Calculated properties

dissociation of adsorbed CHCF$_2$ into adsorbed CCF$_2$ and H on Ir(100) by harmonic transition-state theory on rev-vdW-DF2 (remark: this method missed its lab check on barriers; the saddle has no imaginary mode on a rigid slab) → log10(k$_1$/s⁻¹), forward step, T = 200 °C 6.6, log10(k$_1$/s⁻¹), forward step, T = 300 °C 7.8, log10(k$_1$/s⁻¹), forward step, T = 400 °C 8.6, log10(k$_{rev}$/s⁻¹) at 300 °C, per site at unit coverages 4.0
ZrHfO$_4$ in No. 7, carbon-on-oxygen substitution adjacent to an yttrium-on-hafnium substitution, polar orthorhombic phase, Hf and Zr in alternate (001) planes, charge +1, on the O site with 2 Zr at 2.04 to 2.16 Å and 1 Hf at 2.13 Å, atom: Zr with 6 O at 2.03 to 2.28 Å and 1 C at 2.12 Å, 2.1 Å from the defect by HSE06 ΔSCF on r²SCAN geometries (remark: such values missed their lab check, which had only other elements) → ΔBE(Zr 3d) vs. defect-free bulk -1.07 eV
the gas-phase ligand exchange WH3Br2 + BH3 → WH4Br + BH2Br by collision-limit rate theory on r²SCAN-D4//ωB97X-D3(BJ) (remark: not checked against measurements; no saddle was found, and the real rate may be far lower; one step's saddle wasn't found in DFT; the pair may be trapped as a complex; strong spin-orbit coupling is left out) → upper-bound log₁₀[k$_∞$(100 °C)/(cm³ molec⁻¹ s⁻¹)] -18.1, upper-bound log₁₀[k$_∞$(200 °C)/(cm³ molec⁻¹ s⁻¹)] -16.0, upper-bound log₁₀[k$_∞$(300 °C)/(cm³ molec⁻¹ s⁻¹)] -14.6, upper-bound log₁₀[k$_∞$(400 °C)/(cm³ molec⁻¹ s⁻¹)] -13.6
antiparallel bilayer of H-WTe2 in AbA BaB stacking, sites lettered from the bottom, anions in capitals by rev-vdW-DF2 (remark: not checked against measurements) → rigid-layer shear mode frequency 16.4 cm⁻¹, rigid-layer compressional mode frequency 23.9 cm⁻¹
IrO2 in P42/mnm, Os migration by the vacancy mechanism, on Ir's site, paired with a vacancy of Ir, rich limits set by the pure elements or spontaneous vacancies, ignoring other compounds by PBEsol on r²SCAN geometries (remark: the same calculation in r2SCAN missed its lab check; diffusion in real samples may be far faster) → activation energy of diffusion with equilibrium vacancies, Ir-rich 7.64 eV, activation energy of diffusion with equilibrium vacancies, O-rich 4.98 eV
Si$_2$N$_2$O in No. 36, sinoite structure, axes c < b < a, in shear on (001) along [010], other stresses relaxed by r2SCAN meta-GGA (remark: on a k-mesh that may miss the band edges) → calculated E$_{gap}$ (shear strain = 24.5%) 4.26 eV
low-density a-InGaZnO$_4$ (ρ = 5.24 g/cm³), In atom (neighbours O at 2.05, 2.06, 2.17 and 2.24 Å; nearest metal Zn at 3.00 Å; 4.99 Å from the defect) at an O vacancy with one H 3.9 Å away (charge 0; as H on metal; the missing O was bonded to 1 In, 2 Ga and 1 Zn; the metals nearest to the vacant site are In at 2.0 Å, Zn at 2.3 Å, Zn at 2.4 Å, In at 2.6 Å and Zn at 3.5 Å) by r2SCAN meta-GGA (remark: not checked against measurements; a learned potential made the glass; it may ionize in a larger cell; this method's Ga and In couplings were 30 to 70% too small in two measured radicals; the isotropic part lacks core polarization; this form is never the stable one in HSE06) → ¹¹⁵In Fermi contact hyperfine coupling 266 MHz, smallest-magnitude principal value of the ¹¹⁵In hyperfine tensor 264 MHz, middle eigenvalue of the In-115 hyperfine matrix (ordered by magnitude) 264 MHz, strongest principal hyperfine coupling to the indium-115 nucleus 269 MHz
Al$_3$Ni$_2$ in No. 164, B trapped at a vacancy of Ni by RPBE on rescaled r²SCAN geometries (remark: not checked against measurements; the lowest interstitial has a host atom off its site, which may take a high barrier to reach; in the undisturbed crystal it would dissolve less, bind to vacancies more strongly and perhaps move faster) → log₁₀(N$_{vac}$/N$_{host}$) for a trapped B fraction of 0.5 at T = 100 °C -15.4, log₁₀(N$_{vac}$/N$_{host}$) for a trapped B fraction of 0.5 at T = 400 °C -8.4, log₁₀(N$_{vac}$/N$_{host}$) for a trapped B fraction of 0.5 at T = 800 °C -5.1
amorphous Ga-Zn-O with Ga:Zn = 1:5, Zn atom (bonded to 4 O; 1.55 Å from the defect) at an O vacancy (charge +2; the missing O was bonded to 4 Zn; nearest metals Zn at 1.6 Å, Zn at 1.9 Å, Zn at 2.2 Å, Zn at 2.5 Å and Zn at 3.1 Å) by HSE06 on r²SCAN geometries (remark: such values missed their lab check; a learned potential made the glass; includes a lasting rearrangement of the glass) → QCC C_Q for Zn-67 37.4 MHz
baddeleyite (ZrO$_2$), strontium-on-zirconium substitution, net spin 1 μB at charge -1 and 0 μB at charge -2 by r2SCAN meta-GGA (remark: one charge is never the lowest (negative U); the host also self-traps holes; from an extrapolated curve; such barriers missed their lab check, and real ones can be far lower) → classical hole capture barrier at charge -2 from the configuration coordinate diagram 0.08 eV, E$_b$ (Marcus), hole capture, q = -2 0.12 eV
the gas-phase abstraction Cu(dmap)2 + OH → Cu(CH3N(CH2)CH2CH(CH3)O)(dmap) + H2O, dmap: 1-dimethylamino-2-propoxide by ωB97X-D3(BJ) (remark: spin-contaminated) → entropy of the singlet transition state relative to the separated reactants at 298 K and 1 bar -160.9 J/(mol K), zero-point energy of the singlet transition state relative to the separated reactants -2.8 kJ/mol
the reaction Ta(NH)I3* → TaNI3* + H* on N-terminated ε-TaN(10-11) by RPBE//rev-vdW-DF2 (remark: a pose with a barely broken bond is lower; further bonds break past the saddle) → activation barrier relative to the adsorbed reactant 1.17 eV
dissociation of adsorbed CH$_3$CHC into CH$_2$CHC* and H* on Al-terminated ZrAl$_3$(110) (D0₂₃ structure) by r²SCAN+rVV10//rev-vdW-DF2 (remark: not checked against measurements) → Δ$_r$E for separately adsorbed species 0.14 eV
amorphous phase of In-Ga-Zn-O with 4:1:1 cation stoichiometry, In atom (with a share of the trapped electrons; neighbours O at 2.08, 2.18 and 2.32 Å; H at 2.19 Å; nearest metal In at 2.90 Å; 1.64 Å from the defect) at an O vacancy holding one H (charge -1; as H on metal; the missing O was bonded to 4 In; nearest metals In at 1.6 Å, In at 2.0 Å, In at 2.3 Å, In at 2.7 Å and In at 3.8 Å) by HSE06 ΔSCF on r²SCAN geometries (remark: not checked against measurements; a learned potential made the glass; it may ionize in a larger cell; metals trap two of the electrons, and in HSE06 such forms are almost never as stable as charge +1; without the cell's charged background, about 0.2 eV higher per unit of positive charge) → In 3d XPS binding energy shift vs. the mean over In atoms in the defect-free film -0.19 eV
bare Si$_{0.5}$Ge$_{0.5}$(100) slab with surface dimers buckled in a p(2 × 2) pattern, Si atom (bonded to 2 H and 2 I) of intact adsorbed SiH2I2, coverage 0.82 per nm² by PBEsol ΔSCF on r²SCAN+rVV10 geometries (remark: not checked against measurements; one random arrangement of the alloy; at best metastable, as a reacted form is lower; less sure, as electrons probably drifted into a level that the hole pulls down) → Si 2p3/2 core-level shift relative to Si bonded to 2 H and 2 I in gas-phase SiH$_2$I$_2$ -1.33 eV
Si$_{52}$N$_{56}$H$_{16}$ supercell representing Si-rich amorphous SiN:H with 13 at% H, reaction Si-Si + H2 → Si-H + H-Si of one molecule with one Si-Si bond, at one 2.37 Å bond picked for a low product, with the attacked Si bonded to 3 N and 1 Si, and the leaving Si to 3 N and 1 Si at angles of 98°, 98° and 117° to the bond by r²SCAN on r²SCAN+rVV10 geometries (remark: not checked against measurements; the glass is a bond-switching model) → initial-state energy (molecule next to the bond) referenced to the free gas and the bare glass 0.05 eV
α-cristobalite SiO$_2$(101) with 4.9 Q3 silanols (single Si-OH) per nm², reaction O-Ta(NMe2)4* + NH3 → O-Ta(NH2)(NMe2)3* + HNMe2 (co-reactant's ligand exchange; following O-H* + Ta(NMe2)5 → O-Ta(NMe2)4* + HNMe2; the grafted Ta is bonded to one O of the surface), 1.63 nm² cell by r²SCAN+rVV10 (remark: not checked against measurements) → adsorption energy before reaction, E(adsorbed) − E(separated) -0.62 eV, energy of the separated products relative to the separated reactants 0.23 eV, reaction energy at the most stable site found, from separated reactants to separated products -0.11 eV, energy change from separated reactants to products still adsorbed on the surface -0.67 eV, product desorption energy 0.90 eV
IrO$_2$/o-Hf$_{0.5}$Zr$_{0.5}$O$_2$/IrO$_2$ stack in short circuit ((001)-oriented Pca2_1 film, O-terminated (100) electrodes), 8 cation planes thick, ordered alloy, rutile IrO2 strained to fit the film, abrupt single-domain model, polarization counted from cubic fluorite, with 1 O removed for each outermost cation at its top interface, polarized away from the top interface by TASK on r²SCAN+rVV10 geometries (remark: the same calculation in HSE06 missed its lab check; an electrode reconstructed) → electron SBH at the interface on the tail side of the polarization vector 2.83 eV, electron barrier height for polarization directed toward the interface 1.93 eV, hole barrier height for polarization directed away from the interface 2.48 eV, p-type SBH (polarization into the interface) 3.38 eV
H-terminated Ge(111) (one H per surface Ge atom), etch step (*Ge)GeH2Cl → *GeH + GeHCl(g) (GeHCl leaving), 1.25 nm² cell by r²SCAN+rVV10 (remark: this method missed its lab check on desorption) → reaction energy to separated products 1.82 eV
polar orthorhombic (Pca21) HfO2 with Mg on 6.25% of the cation sites and W on 6.25% of the cation sites, stress-free, one quasi-random Hf28Mg2W2O64 cell by r²SCAN+rVV10 → density (ρ) 10.177 g/cc, effective polar vibrational mode frequency 306 cm⁻¹
ZrSi$_2$ in No. 63, interstitial sodium atom by optB86b-vdW on r²SCAN geometries (remark: not checked against measurements; it pushes an atom of Si off its site) → solution energy of Na relative to bulk Na 4.38 eV
O vacancy near an interface of the ZrO$_2$/SiO$_2$/Si(001) stack, 0.8 Å into the amorphous SiO2 from interface 3, the second interface of SiO2 with ZrO2, at a site bonded to 1 Si + 2 Zr, Fermi level at the VBM of Si, against O2 molecules by HISS (remark: one site in one model; not checked against measurements) → defect formation energy in charge state +1 5.80 eV, defect formation energy in charge state -1 8.01 eV
amorphous In-Ga-O with In:Ga = 1:2, O atom (neighbours Ga at 1.82 Å (which has 4 O), Ga at 1.89 Å (5 O), Ga at 1.99 Å (5 O); 2.56 Å from the defect) at interstitial H (charge -1; as H on metal; nearest metals Ga at 1.5 Å, Ga at 2.5 Å, Ga at 3.0 Å, Ga at 3.1 Å and Ga at 3.3 Å) by r2SCAN meta-GGA (remark: not checked against measurements; a learned potential made the glass; usually not the lowest form at this charge; without the cell's charged background, about 0.2 eV higher per unit of positive charge; with the core hole its sign may differ) → initial-state oxygen 1s core-electron binding energy minus its mean value in the film without defects -0.43 eV, initial-state contribution to the O 1s binding energy shift, referenced to the same atom with no defect present -0.60 eV
pristine C54 TiSi$_2$(001), C atom (bonded to H and 2 C; one of 4 alike) of intact adsorbed benzotriazole, coverage 0.64 per nm² by PBEsol ΔSCF on r²SCAN+rVV10 geometries (remark: not checked against measurements; the thin slab distorts; the surface is metastable, as it has a lower form) → core-level C 1s binding-energy shift (relative to C bonded to H and 2 C in gaseous benzotriazole, a mean over 4 such atoms, after adding the adsorbate-free surface's work function) -2.02 eV
gaseous Ni(OH)(dmamp), name: (1-dimethylamino-2-methyl-2-propoxo)(hydroxo)nickel by binary-encounter-Bethe (BEB) theory on Hartree-Fock orbitals with an ωB97M-V threshold (remark: not checked against measurements; its ionization threshold is unsure) → 70 eV total electron ionisation (EI) cross-section 21.8 Å², 100 eV total electron ionisation (EI) cross-section 22.1 Å², 200 eV total electron ionisation (EI) cross-section 18.8 Å², 500 eV total electron ionisation (EI) cross-section 11.7 Å², 1000 eV total electron ionisation (EI) cross-section 7.30 Å²
rutile SnO2 in P42/mnm, Au on Sn's site, net spin 0 μB at charge +1 and 1 μB at charge 0 by HSE06 + one-dimensional multiphonon theory (remark: the carrier changes its orbital on the way; from an extrapolated curve; such values missed their lab check badly, and real capture can be far faster) → σ$_n$(T = 300 K) for direct multiphonon capture of an electron at a defect of charge +1 1.3e-14 cm², σ$_n$(T = 150 K) for direct multiphonon capture of an electron at a defect of charge +1 2.9e-14 cm², σ$_n$(T = 450 K) for direct multiphonon capture of an electron at a defect of charge +1 8.2e-15 cm², C$_n$ (300 K, direct multiphonon capture, defect charge q = +1 before capture) 3.3e-07 cm³/s, local Arrhenius activation energy of the electron-capture cross-section σ$_n$ at about 300 K, trap charge +1 before capture -0.03 eV
polar orthorhombic (Pca21) Hf0.5Zr0.5O2 with Sc on 12.5% of the cation sites and W on 6.25% of the cation sites, stress-free, one quasi-random Hf13Zr13Sc4W2O64 cell by r²SCAN+rVV10 → effective CN of W 5.8, average length of bonds to W 1.941 angstrom, effective CN of O 3.3, average length of bonds to O 2.113 angstrom
cubic Y2O3 in Ia-3, Al on Y's site next to Hf on Y's site, charge 0, spin 1/2, on the Y site with 6 O at a mean 2.28 Å and the Y site with 6 O at a mean 2.28 Å, about C1 symmetry, nucleus: Y with 6 O at 2.26 to 2.35 Å, 3.8 Å from the atom with the most spin by PBEsol on HSE06 geometries → N↑ − N↓ in the atom's Voronoi cell 0.111 electrons
perovskite BaTiO3 with 1 Zn for Ti and 1 O vacancy in 8 formula units, lowest arrangement found, stress-free, space group Cm by r²SCAN+rVV10 (remark: not checked against measurements) → maximum oxygen offset with respect to its site in the ideal structure 0.14 angstrom
homogeneous gas-phase silylation step SnCl$_4$ + Si$_2$Cl$_6$ → Sn(SiCl$_3$)Cl$_3$ + SiCl$_4$ by r²SCAN-D4//ωB97X-D3(BJ) (remark: not checked against measurements) → Δ‡H at 298 K (singlet PES, referenced to separated reactants) 251.7 kJ/mol
HfO2 in Pca21, Y on Hf's site, charge +1, spin 1, about C1 symmetry, nucleus: O with 3 Hf at 2.07 to 2.18 Å, 6.69 Å from the atom with the most spin by HSE06 hybrid DFT (remark: a lower, rearranged state exists; the defect's images may have set the spin's place; the electron may be partly the host's own) → p contribution to the site's PAW-sphere spin magnetisation 0.036 electrons
gaseous NiPr2, name: diisopropylaminyl radical by binary-encounter-Bethe (BEB) theory on G0W0 levels//ωB97X-D3(BJ) (remark: not checked against measurements) → k$_{iz}$ (Maxwellian, T$_e$ = 2 eV) 3.6e-16 m³/s, k$_{iz}$ (Maxwellian, T$_e$ = 3 eV) 3.2e-15 m³/s, k$_{iz}$ (Maxwellian, T$_e$ = 5 eV) 2.3e-14 m³/s, k$_{iz}$ (Maxwellian, T$_e$ = 10 eV) 1.3e-13 m³/s